| Compound | Space group | Case | Functional | Remark | Result |
|---|---|---|---|---|---|
| iridium oxide | P4$_{2}$/mnm, #136 | F bound to the O vacancy, F coordinated by 3 Ir and 1 O | DFT-r2SCAN | not checked against measurements | ZPE-uncorrected E$_{bind}$(F_i–vacancy) with attraction taken as positive 5.44 eV; interstitial F–vacancy binding energy including zero-point energy (positive = attractive) 5.45 eV |
| CuAl2 | I4/mcm | F trapped at a vacancy of Cu, F next to 2 Al | RPBE on rescaled r2SCAN geometries | not checked against measurements; a site further from the vacancy may bind it more | ZPE-uncorrected E$_{bind}$(F_i–vacancy) with attraction taken as positive -0.07 eV; energy released when the vacancy captures an interstitial F atom (positive if exothermic, with r²SCAN zero-point correction) -0.07 eV |
| copper | Fm-3m, #225 | one fluorine atom captured by a single vacancy, F at a site neighboring 12 Cu | DFT-r2SCAN | not checked against measurements; it has a very soft mode at the vacancy, so its vibrations are rough | interstitial F–vacancy binding energy including zero-point energy (positive = attractive) 2.12 eV |
| TiAl | P4/mmm | F trapped at a vacancy of Al, F next to 4 Ti | DFT-r2SCAN | not checked against measurements; run without spin, though r2SCAN would give the crystal moments | ZPE-uncorrected E$_{bind}$(F_i–vacancy) with attraction taken as positive 2.01 eV; interstitial F–vacancy binding energy including zero-point energy (positive = attractive) 2.01 eV |